DFT results

compound & functional & remark & electrode work function (WF) after interface cleavage [eV] & ideal work of separation with unrelaxed surfaces [J/m²] \\
\hline
interface between In$_3$Ru and zirconia & r2SCAN & a learned potential made the glass & 4.05 & 0.435 \\